Calculations on the reaction HF(g) → HF(surface, split or whole) on GaN(10-10) with NH2 singly capping each uppermost Ga and H singly capping each uppermost N, at an adsorbed HF loading of 6.1 per nm² (0.99 nm² cell) with r2SCAN+rVV10 (remark: not checked against measurements) yield a mean reaction energy (from zero up to this coverage) of -1.42 eV and a mean reaction energy (from 4.1 per nm² up to this coverage) of -1.43 eV.

With r2SCAN, we obtain for a Zn atom (bonded to 4 O; 2.87 Å from the defect) at an O vacancy holding two H (charge +2; as one H on metal and a hydroxyl; the missing O was bonded to 3 In and 1 Zn; nearest metals In at 2.0 Å, Zn at 2.3 Å, In at 2.4 Å, In at 2.8 Å and Zn at 2.8 Å) in amorphous In-Ga-Zn oxide (In:Ga:Zn = 2:1:3) (remark: not checked against measurements; a learned potential made the glass; without the cell's charged background, about 0.2 eV higher per unit of positive charge; with the core hole its sign may differ) an initial-state Zn 1s binding-energy shift (relative to its element's mean in the defect-free film) of 0.51 eV and an initial-state Zn 1s binding-energy shift (relative to the same atom without the defect) of 0.07 eV.

With HSE06, we obtain for a C vacancy near the SiO2/4H-SiC(1-100) interface (1.2 Å into the 4H-SiC from interface 2, at a site bonded to 4 Si) (remark: one site in one model; a metastable level; not converged with the cell's size; this method missed its lab check) a transition level above valence band of 4H-SiC (+2/+1) of 1.39 eV, a transition level below conduction band of 4H-SiC (+2/+1) of 1.74 eV, a transition level above valence band of amorphous SiO2 (+2/+1) of 3.89 eV and a transition level below conduction band of amorphous SiO2 (+2/+1) of 3.58 eV.

Calculations on an In atom (neighbours O at 2.09, 2.14, 2.16, 2.21 and 2.47 Å; H at 1.96 Å; nearest metal Zn at 2.97 Å; 1.96 Å from the defect) at interstitial H (charge -1; as H on metal; nearest metals In at 2.0 Å, In at 2.0 Å, Ga at 2.6 Å, Zn at 3.2 Å and In at 3.3 Å) in amorphous oxide with a metal composition of In:Ga:Zn = 2:3:1 with LAK on r2SCAN geometries (remark: such values missed their lab check, which had only other elements; a learned potential made the glass; usually not the lowest form at this charge) yield a quadrupole coupling C_Q of ¹¹⁵In of 207 MHz and a field-gradient asymmetry η of 0.43.